{"compound": "Co2NiSi6", "space_group": "P-3m1", "system": "Ga substituting for Si (next to 4 Co), 1 in 24", "method": "PBEsol", "ΔE_sub [eV]": 0.8}
{"compound": "In₃PAs₂", "space_group": "#119", "system": "neutral arsenic interstitial (Asᵢ), biaxial ε∥ = -1.5% on (001), 30 atoms/cell", "method": "HSE06", "remark": "doubtful", "total spin moment per cell [Bohr magnetons]": 1}
{"compound": "Ag₃Cd(0001) surface", "space_group": "#194", "system": "9.6 Å thick film", "method": "PBEsol", "work function φ [eV]": 4.7}
{"compound": "TiVSi₂(100) surface", "space_group": "#71", "system": "5.1 Å thick film", "method": "PBEsol", "average nearest-neighbor distance [Å]": 2.526, "extent of the slab's atomic coordinates along the surface normal [Å]": 3.522, "minimum atomic pair distance r_min [Å]": 2.467}
{"compound": "V2NbTe6", "space_group": "C2/m", "method": "PBEsol", "theoretical band gap [eV]": 0.0}
{"compound": "Hf3ZrN4", "space_group": "R-3m", "method": "PET-OMat-S (machine-learned potential)", "remark": "without LO-TO splitting", "maximum zone-center phonon frequency (no LO-TO splitting) [cm-1]": 512}
{"compound": "CaCu5-type YNi₅", "system": "strontium-for-yttrium substitution (SrY), 1 in every 6 substituted", "method": "PET-OMat-S (machine-learned potential)", "ΔE_sub [eV]": 1.9}
{"compound": "GeSiO₄(110) surface", "space_group": "#20", "system": "15.2 Å thick film", "method": "vdW-DF2", "ionisation energy [eV]": 8.5}
{"compound": "Hf₂ZrC₃", "space_group": "#164", "method": "WC", "remark": "doubtful: it includes the strain energy of another functional's geometry", "formation energy from the elements [eV per atom]": -1.1}
{"compound": "Ge₇Si", "space_group": "#146", "system": "neutral germanium vacancy (VGe) (site 2 of 3), 32-atom host supercell", "method": "r2SCAN", "density of states within about 0.4 eV of the Fermi energy [states/eV per atom]": 0.186}
{"compound": "LiSi₂N₃", "system": "film, in (110) orientation,, ca. 9 Å thick, in the ordered crystal's own setting", "method": "PBE0@PBE", "ionisation energy [eV]": 6.8}
{"compound": "Ta₂W₂Mo(010) surface", "space_group": "#42", "system": "9.1 Å thick film", "method": "PBEsol", "average nearest-neighbor distance [Å]": 2.713, "extent of the slab's atomic coordinates along the surface normal [Å]": 6.908, "minimum atomic pair distance r_min [Å]": 2.688}
{"compound": "pyrite-type CdS₂", "system": "bromine-for-sulfur substitution (BrS), 1 in every 16 substituted", "method": "LDA", "remark": "doubtful: it includes the strain energy of another functional's geometry", "ΔE_sub [eV]": 0.3}
{"compound": "ScVAs₂Br₂", "space_group": "#6", "system": "nanosheet, 2-layer-thick film", "method": "rev-vdW-DF2", "remark": "doubtful", "CBM depth below vacuum [eV]": 4.6}
{"compound": "yttrium platinum bismuth", "space_group": "#160", "system": "neutral oxygen in an interstitial position (Oᵢ), 24-atom supercell at -1.5% equibiaxial strain parallel to (111), pure elements as reservoirs", "method": "r2SCAN", "remark": "doubtful: it includes the strain energy of another functional's geometry", "formation enthalpy [eV]": -1.5}
{"compound": "Mg3Zn2O5", "space_group": "Immm", "method": "MACE-MPA-0 (machine-learned potential)", "V/N [Å^3/atom]": 10}
{"compound": "FeB-type hafnium monosilicide(100) surface", "system": "6.8 Å thick film", "method": "PBEsol", "surface formation energy [J m⁻²]": 2.7}
{"compound": "Cd2AsP3", "space_group": "C2", "system": "neutral H interstitial, 24-atom cell, from the pure elements", "method": "r2SCAN", "remark": "doubtful: it includes the strain energy of another functional's geometry", "formation enthalpy [eV]": 1.4}
{"compound": "SnO2", "space_group": "P3121", "system": "(0001) surface, 10.4 Å film", "method": "HSE06+D3(BJ)", "theoretical band gap [eV]": 3.4, "measured": "bulk SnO2 (phase not stated): band gap 3.5 eV (before swift heavy ion irradiation)"}
{"compound": "boron monoarsenide", "space_group": "#194", "system": "nanosheet, 3-layer-thick film", "method": "LDA", "ionisation energy [eV]": 5.1}
{"compound": "VWO4", "space_group": "Pc", "method": "PBEsol", "density of states within about 0.4 eV of the Fermi energy [states/eV per atom]": 0.387, "spin polarisation near the Fermi level [%]": 5.02, "highest spin magnetic moment among all atomic sites [Bohr magnetons]": 1.838}
{"compound": "Sr₂HfTiO₆(100) surface", "space_group": "#87", "system": "8.4 Å thick film", "method": "PBEsol", "CBM depth below vacuum [eV]": 3.2}
{"compound": "Hf₂ZrS₃Se₃", "space_group": "#8", "method": "PBE+D3(BJ)", "hole effective mass mh* harmonically averaged over directions [m₀]": 0.267, "G_VRH [GPa]": 26.88, "modulus of elasticity (Hill average) [GPa]": 65.00, "Poisson's ratio νH in the Hill approximation": 0.209}
{"compound": "CaAsP₂", "space_group": "#12", "method": "r2SCAN", "average distance between As and its 2 nearest neighbours [Å]": 2.316, "average distance between P and its 2 nearest neighbours [Å]": 2.265}